(0 1 0) Sc2HfPd3Ge3 surface [Amm2], 5.8 Å thick | PET-OMat-S (machine-learned potential) | surface energy: 1.55 J/m2
(1 0 0) Cs2CuAuBr6 surface [I4/mmm], 3.8 Å thick | PET-OMAD-S+D3(BJ) (machine-learned potential) | surface energy: 0.31 J/m2
Mg8PdAu2 [Immm], (001) surface, 12.5 Å film | PET-OMat-S (machine-learned potential) | surface energy: 0.83 J/m2
Fe3Al2Si [P63/mmc], (10-10) surface, 4.1 Å film | r2SCAN | surface energy: 1.93 J/m2